{"compound": "C on Si's site near the interface of SiO2 on the polar faces of 4H-SiC (model 3)", "system": "1.6 Å into the 4H-SiC from interface 2, the C face, (000-1), of 4H-SiC against SiO2, at a site bonded to 4 C", "method": "hybrid DFT (HSE06)", "remark": "one site in one model; this method missed its lab check", "transition level above valence band of 4H-SiC (+2/0) [eV]": 0.14, "transition level below conduction band of 4H-SiC (+2/0) [eV]": 2.99, "transition level above valence band of amorphous SiO2 (+2/0) [eV]": 2.80, "transition level below conduction band of amorphous SiO2 (+2/0) [eV]": 4.67}